Calculated properties

| compound | space group | case | method | remark | highest optical phonon frequency at Γ [cm-1] |
|---|---|---|---|---|---|
| YInF4 | C2/c | on the lattice of ScInF4 | PBEsol | without LO-TO splitting | 532 |
| RbCsH4N2 | Pm, monoclinic | with the lattice vectors of CsKH4N2 | PBEsol | without LO-TO splitting | 3358 |
| CoIrRuNb | Pmmm, orthorhombic | (001) biaxial strain, ε = +1.6% | vdW-DF-C09 | without LO-TO splitting | 210 |
| Sn3TiSSe7 | P3m1, trigonal | - | rVV10 | without LO-TO splitting | 293 |
| Cd4SSe3 | P-4m2 | - | PBEsol | without LO-TO splitting | 259 |
| TlRu2Sc3 | P4/mmm, tetragonal | with the lattice vectors of Sc3Ru2Al | PET-OMAD-S (machine-learned potential) | without LO-TO splitting | 351 |
| I2Br | C2, monoclinic | [010] axis strained uniaxially by +3% | rVV10 | without LO-TO splitting | 158 |
| CoB | Pnma | +1.5% shear strain between [001] and [010] | HISS | without LO-TO splitting | 745 |
| HgN2 | C2/m, monoclinic | - | PBEsol | without LO-TO splitting | 2420 |
| B5AlAs2Sb4 | P3m1, trigonal | - | PBEsol | without LO-TO splitting | 665 |
| MgAuZn2 | I4/mmm | - | PBEsol | without LO-TO splitting | 267 |
| Pt2SeS | Fmmm, orthorhombic | [100] axis strained uniaxially by -0.75% | rev-vdW-DF2 | without LO-TO splitting | 385 |
| kesterite-type ZnAg2GeS4 | - | - | HSE06 | without LO-TO splitting | 381 |
| Si5C4Ge | I-4, tetragonal | - | PBEsol | without LO-TO splitting | 770 |
| NiCaSi2 | R-3m, rhombohedral | - | HSE06 | without LO-TO splitting | 341 |
| LaAs2O4I | P4/mmm, tetragonal | - | SevenNet-0 (machine-learned potential) | without LO-TO splitting | 525 |
| TiCuAl2 | Fm-3m | - | N12 | without LO-TO splitting | 268 |
| Cu2CdSiS4 | Pmn21, orthorhombic | - | SevenNet-l3i5 (machine-learned potential) | without LO-TO splitting | 487 |
| B2BrI5 | Pm | at 2 GPa | PET-OMat-S+D3(BJ) (machine-learned potential) | without LO-TO splitting | 748 |
| GeCO2Cl | C2/m, monoclinic | with the lattice vectors of PbCO2Cl | PBEsol | without LO-TO splitting | 1669 |
| Ga3AuSc2 | P3m1, trigonal | - | HSE06 | without LO-TO splitting | 255 |
| Ca6Ge2O | Fm-3m, cubic | with the lattice vectors of Ca6Sn2O | r2SCAN | without LO-TO splitting | 324 |
| FeSr2O2F2 | I4/mmm, tetragonal | - | MACE-MPA-0 (machine-learned potential) | without LO-TO splitting | 400 |
| PtSnS3Te | P3m1, trigonal | - | rVV10 | without LO-TO splitting | 294 |